First-principles data

With r²SCAN+rVV10, we obtain for one CO molecule in organosilicate glass (SiCOH) with one methyl group to three Si (modelled as Si30C10O55H30) (at one cell's lowest site, centred 3.27 Å from the nearest atom of the undisturbed glass, closest contact O to H 2.89 Å, at rest) (remark: the glass is a bond-switching model; a lower site may be missing) a Bader charge of the molecule of 0.00 e, a bond length in the molecule of 1.136 Å, a largest displacement of an atom of the glass of 0.09 Å and a strain energy of the glass of 0.00 eV.
Calculations on one N2 molecule in a-C:H with a hydrogen content of 36 at.% (simulation cell C96H54) (transition state at the bottleneck of one cell, ring of 26 C atoms, centered 1.4 Å from the nearest atom of the unperturbed glass, shortest contact N–H 1.69 Å) with r²SCAN+rVV10 (remark: the glass is a bond-switching model; for the intact gas, which may also react with the glass) yield a Bader charge of the molecule of -0.13 e, a bond length in the molecule of 1.119 Å, a largest displacement of an atom of the glass of 0.83 Å and a strain energy of the glass of 0.66 eV.
Calculations on one H2O molecule in glassy SiO2 (site of lowest insertion energy in one supercell, nearest atom of the unperturbed glass 2.82 Å from its center, tightest contact H–O 2.39 Å, thermal motion neglected) with r²SCAN+rVV10 (remark: a learned potential made the glass) yield a Bader charge of the molecule of 0.00 e, a longest bond length in the molecule of 0.969 Å, a largest displacement of an atom of the glass of 0.31 Å and a strain energy of the glass of 0.05 eV.
With r²SCAN+rVV10, we obtain for one NH3 molecule in organosilicate glass (SiCOH) with 25% of its bridges as Si-CH2-Si (Si32C16O48H32 model) (energetically preferred site in one glass model, centered 2.22 Å from the nearest atom of the unperturbed network, closest approach H–H at 2.28 Å, guest at rest) (remark: the glass is a bond-switching model) a Bader charge of the molecule of 0.02 e, a longest bond length in the molecule of 1.022 Å, a largest displacement of an atom of the glass of 0.23 Å and a strain energy of the glass of 0.03 eV.
Calculations on one N2 molecule in p-OSG (SiCOH) with 2 CH3 per 3 Si (cell composition Si27C18O45H54) (at the transition state in the bottleneck of one simulation cell, centered 2.98 Å from the nearest atom of the unperturbed glass, shortest contact N···H 2.96 Å) with r²SCAN+rVV10 (remark: the glass is a bond-switching model; what the saddle joins is unconfirmed; a lower path may be missing; the top is approximate, as no saddle converged) yield a Bader charge of the molecule of 0.00 e, a bond length in the molecule of 1.112 Å, a largest displacement of an atom of the glass of 0.10 Å and a strain energy of the glass of 0.00 eV.
With r²SCAN+rVV10, we obtain for one N2 molecule in hydrogenated amorphous silicon nitride (SiN:H) with 20% H (modelled as Si44N62H26) (at one cell's lowest site, centred 2.9 Å from the nearest atom of the undisturbed glass, closest contact N to H 2.42 Å, at rest) (remark: the glass is a bond-switching model; for the intact gas, which may also react with the glass) a Bader charge of the molecule of -0.02 e, a bond length in the molecule of 1.112 Å, a largest displacement of an atom of the glass of 0.03 Å and a strain energy of the glass of 0.00 eV.
Calculations on one N2 molecule in amorphous hydrogenated silicon carbide (a-SiC:H) containing 42 at.% hydrogen (Si40C44H60 model) (site of lowest insertion energy in one supercell, nearest atom of the unperturbed glass 2.9 Å from its center, tightest contact N–H 2.61 Å, thermal motion neglected) with r²SCAN+rVV10 (remark: the glass is a bond-switching model) yield a Bader charge of the molecule of -0.02 e, a bond length in the molecule of 1.113 Å, a largest displacement of an atom of the glass of 0.04 Å and a strain energy of the glass of 0.00 eV.
With r²SCAN+rVV10, we obtain for one NO molecule in a-SiCN:H (21 at.% H, Si46N32C26H28) (transition-state geometry, one cell's bottleneck, ring composition 11 Si, 7 C, 4 N, center 1.89 Å from the nearest unperturbed host atom, shortest guest–host distance 2.05 Å (O–H)) (remark: the glass is a bond-switching model; the search can miss sites where the gas takes an electron or reacts; for the intact gas, which may also react with the glass) a Bader charge of the molecule of -0.12 e, a share of the free molecule's spin that stays on it of 0.95, a bond length in the molecule of 1.173 Å, a largest displacement of an atom of the glass of 0.55 Å and a strain energy of the glass of 0.24 eV.